Computed values

## Ni at the fcc Al Σ5 (210)[001] symmetric tilt GB, on the most open Al site of the GB, 1 solute/0.89 nm²
r2SCAN results
remark: this method missed its lab check; may depend on the cell's size
segregation energy from a substitutional site in bulk Al (negative if bound): 0.60 eV